Within DFT (PBEsol), HfPtPdAg (#119) is found to have a density of states within about 0.2 eV of the Fermi level of 0.341 states/eV per atom, a mean Fermi velocity of 5.861 10⁵ m/s, a shear modulus (Hill average) of 80.23 GPa, a Young's modulus (Hill average) of 211.8 GPa, an elastic constant C11 of 256.0 GPa and an elastic constant C12 of 157.2 GPa.

Within DFT-LDA, ordered Ba$_{0.75}$Ca$_{0.25}$Si$_2$ (#155) is found to have a theoretical band gap of 0.00 eV.